DFT results

Within r2SCAN+rVV10, PbTcI2Cl4 (P-1) is found to have an enthalpy of formation of -0.9 eV atom⁻¹.
Within r2SCAN+rVV10, Mn<sub>2</sub>Al<sub>2</sub>O<sub>8</sub>H<sub>3</sub> (Pm, monoclinic) is found to have a largest atom-resolved magnetic moment of 3.22 Bohr magnetons, a volume magnetization μ<sub>0M</sub> of 0.00 T and an energy of the lowest non-ferromagnetic order relative to the ferromagnetic state of -31 meV per magnetic atom.
Within r²SCAN, Ru<sub>2</sub>BaC<sub>2</sub> (I4/mmm, tetragonal) is found to have a volume of 16 Å³/atom.
Co<sub>4</sub>Cu<sub>3</sub>CaO<sub>12</sub> (Immm, orthorhombic) was studied in r²SCAN (remark: the magnetic order is undecided), where its magnetization M equals 0.1 Bohr magnetons per atom.
ThScS<sub>3</sub> (Cmcm, orthorhombic) was studied in r²SCAN, where its enthalpy of formation equals -2.2 eV atom⁻¹.
Within r2SCAN+D4, Ag2PSe3 (P-1) is found to have a magnetization M of 0.0 Bohr magnetons per atom.
Hf<sub>2</sub>GeO<sub>6</sub> (P2<sub>1</sub>/c, monoclinic) was studied in PBE, where its volume equals 11 Å³/atom.
Within r2SCAN+U, MgVSiO4 (Imma) is found to have a calculated bandgap energy of 3.0 eV.
Within a learned potential, which relaxed it where DFT didn't, VSiB (Cmcm) is found to have a MLIP-relaxed volume of 9.97 Å³/atom, an E<sub>form</sub> (relaxed and evaluated with an ML potential) of -0.530 eV atom⁻¹ and an E<sub>hull</sub> (ML potential only, no DFT relaxation) of 47 meV/atom.
Within r2SCAN+U, CoLiGe<sub>2</sub>O<sub>6</sub> (P1, triclinic) is found to have a magnetization M of 0.0 Bohr magnetons per atom.
TaTlO<sub>4</sub> (Pnc2, orthorhombic) was studied in r²SCAN, where its ion-clamped dielectric constant (r²SCAN) equals 5.45.
V<sub>2</sub>CoS<sub>4</sub> (C2/m, monoclinic) was studied in r²SCAN, where its enthalpy of formation equals -1.0 eV atom⁻¹.